Calculated properties

Formula & Symmetry & Theory & G [GPa] & Tensile modulus [GPa] \\
\hline
orthorhombic YTa3N6 & Pnma & DFT (LDA) & 119 & 304 \\
cubic Co13Ni16 & I-43m & DFT-r2SCAN & 62 & 171 \\
Ni8Zn & Immm & r2SCAN+rVV10 & 102 & 263 \\
orthorhombic SrCaO2 & Pnma & DFT-r2SCAN & 26 & 71 \\
triclinic CaBi4O8 & P-1 & DFT-r2SCAN & 25 & 66 \\
cubic Ti7TaN8 & Fm-3m & DFT-r2SCAN & 199 & 489 \\
orthorhombic Ba2Ge & Pnma & r2SCAN+rVV10 & 13 & 33 \\
AgSbP2Te6 & R-3 & r2SCAN+rVV10 & 10 & 27 \\
tetragonal Hf3GeO8 & I-42m & DFT-r2SCAN & 54 & 149 \\
FeIr4 & I4/m & r2SCAN+rVV10 & 184 & 466 \\
orthorhombic CdGaSbTe & Pmn21 & DFT-r2SCAN & 22 & 57 \\
tetragonal Zr2Zn & I4/mmm & DFT-r2SCAN & 44 & 115 \\
Mg2GeSiN4 & I-4 & DFT-r2SCAN & 96 & 244 \\
monoclinic Zr2TiN2 & C2/m & r2SCAN+rVV10 & 125 & 313 \\
monoclinic HfZr4N4 & C2/m & r2SCAN+rVV10 & 118 & 301 \\
tetragonal CeCoGe3 & I4mm & DFT-r2SCAN & 56 & 141 \\
Ac2O3 & P-3m1 & DFT-r2SCAN & 40 & 107 \\
hexagonal BaThN2 & P63/mmc & r2SCAN+rVV10 & 52 & 135 \\
monoclinic SiSeS & P21/c & r2SCAN+D4 & 11 & 27 \\
triclinic Al17O21N3 & P1 & DFT-r2SCAN & 133 & 332 \\
monoclinic Ta2Nb3C4 & C2/m & DFT-PBEsol & 174 & 429 \\
NaGdGa4 & P-6m2 & DFT-r2SCAN & 53 & 124 \\
hexagonal YPtAs & P63/mmc & DFT-r2SCAN & 49 & 129 \\
LuCu4Al8 & I4/mmm & DFT-r2SCAN & 73 & 181 \\
rhombohedral Sc2GeTe & R-3m & r2SCAN+rVV10 & 47 & 115 \\
orthorhombic ThNb2N4 & Cmcm & DFT-r2SCAN & 135 & 345 \\
triclinic SrSiO3 & P-1 & DFT-r2SCAN & 36 & 93 \\
MgZn2-type ZrTc2 & - & DFT-r2SCAN & 34 & 98 \\
cubic PmAg4Cd & F-43m & DFT-r2SCAN & 34 & 91 \\
tetragonal CdIn2GeAs4 & I-4 & r2SCAN+rVV10 & 29 & 75 \\
tetragonal Hf4CdGa10Al & P4mm & r2SCAN+rVV10 & 69 & 172 \\
cubic Mg3CdSe4 & P-43m & DFT-r2SCAN & 17 & 46 \\